First-principles data

According to PET-OMat-S (machine-learned potential), a (010)-oriented surface of Fe3Ni in No. 65 (5.8 Å film) has a specific surface energy of 2.36 J/m^2.
According to PBEsol, a (001)-oriented surface of LiScTe4 in No. 14 (7.0 Å film) has a specific surface energy of 0.19 J/m^2.
According to PBEsol, a (11-20)-oriented surface of C2TaZr in No. 166 (8.0 Å film) has a specific surface energy of 3.55 J/m^2.
According to LDA, the (010) surface of Hg4S2SeTe in Cm (10.8 Å film) (remark: doubtful: it includes the strain energy of another functional's geometry) has a specific surface energy of 0.36 J/m^2.
At the PBE+D3(BJ) level, a (110)-oriented surface of Nowotny–Juza LiNZn (8.6 Å film) (remark: doubtful: it includes the strain energy of another functional's geometry) shows a specific surface energy of 1.61 J/m^2.
According to r2SCAN+rVV10, a (001)-oriented surface of cassiterite (O2Sn) (9.7 Å film) (remark: doubtful: it includes the strain energy of another functional's geometry) has a specific surface energy of 2.39 J/m^2.
At the WC level, a (110)-oriented surface of ClNa (5.9 Å film) (remark: doubtful: it includes the strain energy of another functional's geometry) shows a specific surface energy of 0.40 J/m^2. When ClNa (Fm-3m) is measured, the surface energy is 0.3 J/m² (experimental).
According to PBEsol, a (100)-oriented surface of Bi3K5Sr2 in No. 139 (5.7 Å film) has a specific surface energy of 0.27 J/m^2.
At the RPBE level, the (10-10) surface of Ti in P6/mmm (9.0 Å film) shows a specific surface energy of 1.92 J/m^2. Experimentally, Ti (phase not stated) has a mean surface energy of 1.69 J/m² (at melting point).
According to PBEsol, a (001)-oriented surface of Cu (3.6 Å film) has a specific surface energy of 1.83 J/m^2. When Cu (Fm-3m) is measured, the mean surface energy is 1.65 J/m² (solid-vapour).
According to LDA, the (110) surface of CrTiHfN3 in I4mm (8.6 Å film) (remark: doubtful: it includes the strain energy of another functional's geometry) has a specific surface energy of 1.69 J/m^2.
At the PBE level, a (110)-oriented surface of rock-salt NZr in No. 225 (11.4 Å film) shows a specific surface energy of 2.56 J/m^2.
According to PBE+D3(BJ), a (110)-oriented surface of CaO (6.8 Å film) (remark: doubtful: it includes the strain energy of another functional's geometry) has a specific surface energy of 1.75 J/m^2. Measurements on CaO (Fm-3m) find a mean surface energy of 1.31 J/m² (298 K, surface enthalpy).
According to r²SCAN, the (0001) surface of CO2 in P3121 (7.7 Å film) (remark: doubtful: it includes the strain energy of another functional's geometry) has a specific surface energy of -0.80 J/m^2.
According to MACE-MPA-0 (machine-learned potential), a (001)-oriented surface of O2Ru in No. 136 (7.8 Å film) has a specific surface energy of 1.71 J/m^2.
At the EAM (force field) level, a (100)-oriented surface of Mo6W in No. 12 (9.0 Å film) shows a specific surface energy of 2.51 J/m^2.
According to EAM (force field), a (010)-oriented surface of Al6MoTi in No. 12 (5.7 Å film) has a specific surface energy of 1.05 J/m^2.
According to PBEsol, a (100)-oriented surface of O4SnW in No. 65 (13.6 Å film) (remark: doubtful) has a specific surface energy of 0.42 J/m^2.
According to LDA, the (11-20) surface of MgZnO2 in P3m1 (9.9 Å film) (remark: doubtful: it includes the strain energy of another functional's geometry) has a specific surface energy of 1.37 J/m^2.
According to PBE, the (0001) surface of rhombohedral Bi in R-3m (7.8 Å film) (remark: doubtful: it includes the strain energy of another functional's geometry) has a specific surface energy of 0.16 J/m^2. In experiments on Bi (phase not stated), the mean surface energy is 0.55 J/m² (523 K, approximate value).
According to PBE, a (11-20)-oriented surface of Al2As4Ga3P in No. 160 (4.0 Å film) has a specific surface energy of 0.50 J/m^2.
According to PBEsol, a (11-20)-oriented surface of AgAl in No. 166 (7.3 Å film) has a specific surface energy of 1.03 J/m^2.
According to MACE-MPA-0 (machine-learned potential), a (010)-oriented surface of BaGa8Sc in No. 12 (4.6 Å film) has a specific surface energy of 0.58 J/m^2.
At the non-SCC DFTB (tight binding) level, a (100)-oriented surface of CSi in No. 12 (19.9 Å film) shows a specific surface energy of 0.88 J/m^2. Measurements on CSi (hexagonal, P63mc) find a mean surface energy of 3 J/m².
According to rev-vdW-DF2, the (11-20) surface of Cd2SSe in R3m (6.3 Å film) (remark: doubtful: it includes the strain energy of another functional's geometry) has a specific surface energy of 0.48 J/m^2.
At the PBE level, a (001)-oriented surface of wulfenite (MoO4Pb) in No. 88 (9.2 Å film) shows a specific surface energy of 0.24 J/m^2.
At the PET-MAD-S 1.6 (machine-learned potential) level, a (110)-oriented surface of thortveitite-type Cd2O7V2 (16.6 Å film) shows a specific surface energy of 0.55 J/m^2.
At the LDA level, a (100)-oriented surface of GaSe2Tl in No. 140 (15.6 Å film) shows a specific surface energy of 0.28 J/m^2.
According to PET-MAD-S 1.6 (machine-learned potential), a (100)-oriented surface of ordered W0.25Mo0.75C in No. 44 (4.3 Å film) has a specific surface energy of 3.62 J/m^2.
At the rigid-ion Morse (force field) level, a (11-20)-oriented surface of ordered Sr0.25Ca0.75O in No. 166 (6.9 Å film) shows a specific surface energy of 1.31 J/m^2.
According to PET-OMat-S (machine-learned potential), the (11-20) surface of AlBNSb in R3m (10.2 Å film) has a specific surface energy of 0.32 J/m^2.
According to PBEsol, the (11-20) surface of Al2PAs in P3m1 (7.9 Å film) has a specific surface energy of 0.79 J/m^2.